Formula; System; Functional; Remark; Base-10 logarithm of the equilibrium fractional coverage of the intact adsorbate at 250 °C, without reactions
methylated a-SiO2 representing SiOCH, with surface densities of 2.8 nm⁻² for Si-CH3 and 1.4 nm⁻² for OH; (dimethylamino)dimethyl(3,3,3-trifluoropropyl)silane adsorbed, 1.45 nm² cell, gas at 10 Pa; transition-state theory on optB88-vdW//r²SCAN+rVV10; "not checked against measurements; one patch of a glass that a learned potential made; the slab may have a lower form"; -4.4